Simulation summary

Sn3GeS5Se3, two-dimensional (2D) nanosheet
functional: GGA-PBEsol
remark: doubtful
EA: 5.38 eV

CrSiS3, two-dimensional (2D) nanosheet
functional: WC
remark: not the ground state
EA: 4.96 eV

MgPbSSe (space group R3m), (11-20) surface, 8.1 Å film
functional: GGA-PBEsol
EA: 3.34 eV

(010) In3GaAs2Sb2 surface (space group Cm, no. 8), 4.4 Å film
functional: HSE
EA: 3.48 eV